{"compound": "triclinic Nd8BiCr7O24", "space_group": "P-1, No. 2", "method": "harmonic phonons (r2SCAN+U, with PBEsol+U's Born charges)", "lowest ω_opt(Γ) (r2SCAN+U, < 0 if imaginary) [cm^-1]": 71, "highest zone-centre mode frequency from r²SCAN+U, neglecting LO–TO splitting [cm^-1]": 704, "lowest vibrational frequency among modes that double the unit cell (r2SCAN with Hubbard U, negative for an unstable mode) [cm^-1]": 52, "largest imaginary phonon frequency (r2SCAN+U, reported as negative, 0 if none) [cm^-1]": 0, "maximum phonon frequency ω_max calculated with r²SCAN+U [cm^-1]": 719, "average vibrational frequency from r2SCAN with a Hubbard U correction [cm^-1]": 331}